crystal	space group	case	method	result
TaIrCo(10-10)	P6_3/mmc, No. 194	11.0-Å-thick slab	HISS+SOC	density of states within about 0.2 eV of the Fermi energy 0.321 states/eV per atom
ScPdP(10-10)	P-62m, No. 189	5.7-Å-thick slab	PBEsol+DMFT	largest persistent d-electron local moment in the paramagnet 0.019 Bohr magnetons; largest instantaneous d-shell magnetic moment 0.780 Bohr magnetons; quasiparticle mass enhancement 1.006
TiV3	Cmcm	-	rVV10	density of states within about 0.2 eV of the Fermi energy 1.683 states/eV per atom
Pd4AuCu3	P4/mmm, No. 123	Cu-site Zn (ZnCu) (site 2 of 3), substituted fraction x = 1/12	GGA-PBEsol	lattice constant a 3.879 Å; length of lattice vector c 7.321 Å; average distance from the impurity site to the 12 nearest atoms 2.653 Å; change in average atomic volume 0.281 %